Simulation summary

| Compound | Symmetry | Method | Compression modulus [GPa] |
|---|---|---|---|
| tetragonal Ra<sub>2</sub>SiSb<sub>4</sub> | I-42d, #122 | r²SCAN | 33 |
| hexagonal AuSiP | P6<sub>3</sub>mc, #186 | r²SCAN | 87 |